DFT results

formula	symmetry	case	method	remark	result
OH-terminated α-cristobalite SiO2(101) bearing 4.9 single Si–OH groups per square nanometer	-	C atom (in C3H8AlO2; bonded to 3 H and C; one of 2 alike) of the adsorbed product of the step O-AlMe(OiPr)* + H2O → O-Al(OH)(OiPr)* + CH4 (earlier: AlMe2(OiPr) monomer binds at O-H and loses Me as CH4), adsorption density 0.61 nm⁻²	HSE06 ΔSCF on r²SCAN+rVV10 geometries	not checked against measurements; the product may have lower forms	C 1s BE shift from gas-phase Al(CH3)2(OiPr) (reference atom: C bonded to 3 H and C) -0.22 eV
Ta2N	No. 162	r2SCAN lattice parameters and atomic positions	PBEsol + Boltzmann transport with a constant mean free path	the same calculation in r2SCAN missed its lab check; so anisotropic that a polycrystal's value can lie far from the mean	ordinary low-field Hall coefficient R_H for B ∥ a at 295 K (negative for electrons) -0.697 ×10⁻¹⁰ m³/C; ordinary weak-field Hall coefficient at 295 K with the field along the c axis (negative for electron-like carriers) 0.308 ×10⁻¹⁰ m³/C; ordinary Hall effect (OHE) coefficient averaged over orientations at 295 K (weak field, negative for electrons) -0.362 ×10⁻¹⁰ m³/C
single F atom inserted into amorphous Ti37Al27C36	-	mean of the per-cell values	r²SCAN on a learned potential's geometries	a learned potential made the glass	mean hop length along the easiest endless path 1.6 Å
CHC adlayer on the Sc/Si-terminated ScSi(010) surface (c < a < b)	-	surface cell area 1.16 nm²	optB88-vdW//rev-vdW-DF2	not checked against measurements	E_form per adsorbate (mean, 0.9 nm⁻², reference states CH4(g), H2(g)) 2.87 eV; E_form per adsorbate (mean, 1.7 nm⁻², reference states CH4(g), H2(g)) 2.82 eV; E_form per adsorbate (mean, 2.6 nm⁻², reference states CH4(g), H2(g)) 2.96 eV; E_form per adsorbate (mean, 4.3 nm⁻², reference states CH4(g), H2(g)) 3.09 eV; E_form per adsorbate (mean, 5.2 nm⁻², reference states CH4(g), H2(g)) 3.14 eV; E_form per adsorbate (mean, 6.0 nm⁻², reference states CH4(g), H2(g)) 3.18 eV
Ti	No. 194	B–vacancy complex, B coordinated by 12 Ti	r²SCAN	-	d_min(B-Ti) 2.69 Å; d(B–V_Ti) with the vacancy at the nearest ideal Ti site 0.00 Å
NO adsorbed on Co/Si-terminated CoSi(100)	-	surface cell area 1.17 nm²	rev-vdW-DF2	not checked against measurements; a forced packing, past saturation	adsorption energy per adsorbate averaged over the adlayer, 15.4 per square nanometre, negative if bound -1.22 eV
gas-phase dissociation AlCl(NMe2) → AlCl + NMe2	-	-	r²SCAN-D4//ωB97X-D3(BJ)	not checked against measurements	bond cleavage energy at 0 K 2.02 eV
diamond-cubic Ge	No. 227	Si_Ge-N_Ge complex, at the measured lattice, charge +1, C3v symmetry, local vibrational mode: the 2nd highest of 4, shared by the defect's N and Si, 2-fold degenerate	GGA-PBEsol	-	harmonic mode frequency ω (64-site supercell, Brillouin zone sampled at one point) 381 cm-1
Si	No. 227	ordered alloy formed by replacing 1 out of every 8 Si atoms with C, P-43m Si7C cell, zero net charge, (111)[11-2] shear deformation with all other strains free to relax	r²SCAN	on a k-mesh that may miss the band edges	calculated E_LUMO − E_HOMO (shear strain = 17.5%, zero if carrier-doped by the guest) 0.00 eV; calculated E_LUMO − E_HOMO (shear strain = 21%, zero if carrier-doped by the guest) 0.00 eV; calculated E_LUMO − E_HOMO (shear strain = 24.5%, zero if carrier-doped by the guest) 0.00 eV; calculated E_LUMO − E_HOMO (shear strain = 26.5%, zero if carrier-doped by the guest) 0.00 eV; calculated E_LUMO − E_HOMO (shear strain = 28%, zero if carrier-doped by the guest) 0.00 eV; calculated E_LUMO − E_HOMO (shear strain = 31.5%, zero if carrier-doped by the guest) 0.00 eV
bare Cu(111) surface	-	full inhibitor layer of pinacolborane (bound by HBpin → BC6H12O2* + ½ H2), lateral cell area 1.48 nm², 2.7 molecules per square nanometre	r²SCAN+rVV10	-	widest opening diameter with the most weakly bound molecule removed 4.0 Å; θ_vdW 0.96; diameter of the largest pinhole in the layer 1.1 Å; mean height of the topmost atoms of the molecules above the surface 6.0 Å
amorphous indium gallium zinc oxide with an atomic ratio of In:Ga:Zn = 2:1:1	-	O atom (bonded to 3 In and 1 Zn; 3.12 Å from the defect) at an O vacancy holding one H (charge +1; as H on metal; the missing O was bonded to 3 In and 1 Zn; nearest metals Zn at 1.9 Å, In at 2.1 Å, In at 2.5 Å, In at 2.6 Å and Zn at 3.5 Å)	r²SCAN	not checked against measurements; a learned potential made the glass; without the cell's charged background, about 0.2 eV higher per unit of positive charge; with the core hole its sign may differ	O 1s binding energy shift without final-state effects, relative to the O average in the defect-free film 0.05 eV; O 1s BE shift (initial state only, same atom, defective minus pristine) 0.11 eV
surface reaction CpAl(N(CH3)2)2(ads) → Al(N(CH3)2)2(ads) + Cp(ads) on Al/Sc-terminated Al3Sc(111)	-	-	r²SCAN+rVV10//rev-vdW-DF2	this method puts whole depositions too far uphill	reaction energy at infinite separation of the adsorbed species -0.86 eV
amorphous indium gallium zinc oxide with an atomic ratio of In:Ga:Zn = 3:1:1	-	O atom (bonded to 4 In; 3.12 Å from the defect) at interstitial H (charge -1; as a hydroxyl; nearest metals In at 2.7 Å, In at 2.8 Å, In at 2.9 Å, In at 3.0 Å and Zn at 3.1 Å)	LAK on r²SCAN geometries	such values missed their lab check; a learned potential made the glass; metals trap two of the electrons, and in HSE06 such forms are almost never as stable as charge +1; includes a lasting rearrangement of the glass	C_Q(¹⁷O) -2.80 MHz
adsorbed Ru(PF2) on Ru(0001)	-	-	r²SCAN+rVV10//rev-vdW-DF2	the same calculation in rev-vdW-DF2 missed its lab check	formation energy taking Ru(s), HF(g), PH3(g) and H2(g) as the reference states -1.64 eV
an adlayer of NH on Rh(111)	-	1.01 nm² cell	optB88-vdW//rev-vdW-DF2	-	E_form per adsorbate (mean, 15.9 nm⁻², reference states NH3(g), H2(g)) 0.95 eV
bare β-Si3N4(10-10)	-	etch step Br2(g) → Br (on 1 N) + Br (on 1 Si), with the surface's N-Si parted (Br2 breaking its Br-Br bond), 1.32 nm² cell	RPBE//r²SCAN+rVV10	not checked against measurements	ΔE_rxn from isolated reactants to product -2.47 eV
amorphous indium gallium zinc oxide with an atomic ratio of In:Ga:Zn = 3:1:2	-	O atom (bonded to 2 In, 1 Ga and 1 Zn at 1.97 to 2.25 Å), no defects, quench #5	HSE06 on r²SCAN geometries	such values missed their lab check; a learned potential made the glass	C_Q(¹⁷O) 2.22 MHz
bare AlN (10-10) substrate	-	C atom (in C6H18HfN3; bonded to 3 H and N; C-N 1.46 Å) of the adsorbed product of the step Hf(NMe2)4 → Hf(NMe2)3* + NMe2*, adsorption density 1.08 nm⁻²	HSE06 ΔSCF on r²SCAN+rVV10 geometries	its lab check passed, but had no case like this; the product may have lower forms	C 1s binding energy (referenced to the vacuum level of the adsorbate-free surface, calibrated to one measured line) 290.32 eV
In-Ga-O in the amorphous phase (In:Ga at. ratio 3:1)	-	O atom (bonded to 3 In and 1 Ga; 2.64 Å from the defect) at an O vacancy (charge +2; the missing O was bonded to 1 In and 2 Ga; nearest metals Ga at 2.1 Å, In at 2.3 Å, Ga at 2.8 Å, In at 3.4 Å and Ga at 3.4 Å)	HSE06 on r²SCAN geometries	such values missed their lab check; a learned potential made the glass; includes a lasting rearrangement of the glass	C_Q(¹⁷O) 2.93 MHz
InGaZnO4	P2/m	Hg on Ga's site, with its cations ordered, net spin 1 μB at charge 0 and 0 μB at charge -1	DD-r²SCAN	from an extrapolated curve; such barriers missed their lab check, and real ones can be far lower	E_b,p (classical, CC diagram, q = -1 before capture) 0.28 eV
zinc-blende AlAs	F-43m	Si on As's site, charge -1, no free-carrier scattering, 1e20 defects/cm³	HSE06 (partly with r²SCAN force constants) + T-matrix and Boltzmann transport	the same calculation in r2SCAN missed its lab check on dopants that give free carriers	mean phonon-defect scattering rate at 0.5 THz (mass perturbation only) 0.0060 ns⁻¹; mean phonon-defect scattering rate at 1 THz (mass perturbation only) 0.10 ns⁻¹; mean phonon-defect scattering rate at 1.5 THz (mass perturbation only) 0.54 ns⁻¹; mean phonon-defect scattering rate at 2 THz (mass perturbation only) 2.0 ns⁻¹; mean phonon-defect scattering rate at 3 THz (mass perturbation only) 16 ns⁻¹; mean phonon-defect scattering rate at 4 THz (mass perturbation only) 45 ns⁻¹
single Mo adatom on Co(0001) with Zn in a quarter of its top layer	-	-	transition-state theory on RPBE	not checked against measurements; the added element's arrangement is assumed; the prefactor is assumed, and may be tenfold off	atomic exchange rate per path, adatom with surface atom, at 25 °C 5.6e-11 s⁻¹; atomic exchange rate per path, adatom with surface atom, at 100 °C 2.7e-06 s⁻¹; atomic exchange rate per path, adatom with surface atom, at 250 °C 0.61 s⁻¹; atomic exchange rate per path, adatom with surface atom, at 400 °C 560 s⁻¹
ferroelectric orthorhombic HfO2	-	V_O-Si_Hf complex, energetically preferred configuration in each charge state	HSE	the supercell may bias an open shell's anisotropy; not checked against measurements	lowest eigenvalue of the elastic dipole tensor in charge state +1, with the Fermi level at the VBM (positive for lattice expansion) -23.8 eV; elastic dipole P_mid (intermediate eigenvalue, positive for outward expansion of the crystal), charge +1, E_F = VBM -14.2 eV; P_1 in the +1 charge state for E_F = E_v (elastic dipole principal values ordered P_1 ≥ P_2 ≥ P_3, positive for dilatation of the crystal) -2.2 eV
gaseous TeF3⁻	-	anion of: tellurium trifluoride	ωB97M-V//ωB97X-D3(BJ)	-	multiplicity of the most stable spin state 1